Computed values

Calculations on La5O12Re2 in Cmmm with DFT-r2SCAN yield an E_f of -3.1 eV per atom.